Simulation summary

formula  space group  system  lab value  functional  result
paraelectric strontium bismuth tantalate  I4/mmm  -  SrBi2Ta2O9 (orthorhombic layered perovskite, Cmc21): density = 8.785 g/cm³ (theoretical density from lattice constants)  r2SCAN+rVV10  ρ_calc 9.04 g cm⁻³; E_hull (compound itself excluded from the hull) 16 meV per atom; cohesive energy 6.17 eV/atom
HfWSi  Pnma  (1 0 1) surface  -  r2SCAN  electron work function 3.84 eV
Co3Be5  Cmmm  (1 3 1) surface, spin-paired calculation  -  r2SCAN  electron work function 4.63 eV
γ-Ni31Si12  -  C_i  -  r2SCAN  binding energy of a single interstitial C atom -1.67 eV; ΔV_rel(C_i) 8.0 Å³; total magnetic moment of the cell with one extra C atom relative to the pristine cell 0.00 μ_B
MnFe5Ga4  Pmmm  -  -  r2SCAN  average energy of a set of vacancies 0.96 eV
lead uranate  Pbcm  -  -  HSE06  calculated minimum direct energy gap 3.09 eV; calculated band gap in the presence of spin-orbit coupling 2.71 eV
Ca2Pt2Sn  C2/c  -  -  r2SCAN+rVV10  shear modulus G 36 GPa; Young's modulus E 94 GPa
Rb5YO4  Pmmn  -  -  r2SCAN  hole polaron level above the VBM 0.90 eV; hole self-trapping energy 0.365 eV